First-principles data

When Ni₂CuGa₂ (P4/mbm, No. 127) is calculated with r2SCAN, the unscreened free-electron (Drude) plasma energy is 4.97 eV, the minimum unscreened plasma energy over polarizations is 4.66 eV, the energy of the lowest plasmon mode is 14.84 eV, the percentage of solar radiation absorbed by an opaque slab is 45 %, the luminous transmittance of a 10 nm thick film is 27 % and the energy width ΔE of the hyperbolic window is 0.00 eV.